Simulation summary

Q: What does PBEsol give for randomly placed Zr atoms on Ta sites in Ta in Im-3m, #229 (3.0 per 100 lattice sites)?
A: The minimum Zr–Zr nearest-neighbor distance is 2.91 angstrom, the minimum interatomic distance r_min for Zr-Ta pairs is 2.86 angstrom and the minimum Ta–Ta nearest-neighbor distance is 2.74 angstrom.